{"compound": "rhombohedral Ca6Cd2As2S5", "space_group": "R-3m", "method": "r2SCAN", "density [g/cm³]": 3.63, "energy above competing phases [meV/atom]": 36, "cohesive energy [eV/atom]": 4.20}
{"compound": "orthorhombic Li2VF6", "space_group": "Pnma", "method": "HSE06", "calculated band gap [eV]": 3.44}
{"compound": "alpha-SnSe", "space_group": "Pnma", "method": "r²SCAN+rVV10", "net magnetic moment [μB/atom]": 0.00}
{"compound": "Ni3Pt5", "space_group": "P-1", "method": "r2SCAN", "remark": "the magnetic order is undecided", "net magnetic moment [μB/atom]": 0.00}
{"compound": "cubic TaSi4N7", "space_group": "F-43m", "method": "HSE06", "calculated band gap [eV]": 3.00}
{"compound": "Na2CaMo6Se8", "space_group": "P1", "method": "HSE06", "calculated band gap [eV]": 1.77}
{"compound": "MoAlSi", "space_group": "Fdd2", "method": "r²SCAN+rVV10", "formation energy [eV/atom]": -0.40}
{"compound": "tetragonal Ba5Sc2Ti2O11F2", "space_group": "I4/mmm", "method": "r2SCAN", "net magnetic moment [μB/atom]": 0.00}
{"compound": "rhombohedral Sr3As2O6", "space_group": "R3c", "method": "r2SCAN", "volume [Å³/atom]": 16.3}
{"compound": "La5Nd3O12", "space_group": "P3m1", "method": "HSE06", "formation energy [eV/atom]": -3.48}
{"compound": "monoclinic Li3Ag2AuGa4Al2O12 (401) surface", "space_group": "C2/m", "method": "r2SCAN", "remark": "may be polar", "surface energy [J/m2]": 1.14}
{"compound": "orthorhombic BiNb2S4", "space_group": "Pmc21", "method": "r²SCAN+rVV10", "shear modulus [GPa]": 21, "Young's modulus [GPa]": 56}
{"compound": "cubic VMn", "space_group": "Pm-3m", "system": "non-spin-polarized", "method": "r2SCAN", "bulk modulus [GPa]": 261}
{"compound": "tetragonal SrLa2Y2Al2SiO12", "space_group": "I41/acd", "method": "HSE06", "formation energy [eV/atom]": -3.40}
{"compound": "orthorhombic NiTh2N3", "space_group": "Immm", "method": "r²SCAN+rVV10", "net magnetic moment [μB/atom]": 0.00}
{"compound": "monoclinic Na2SeS4", "space_group": "P21/c", "method": "r²SCAN+rVV10", "net magnetic moment [μB/atom]": 0.00}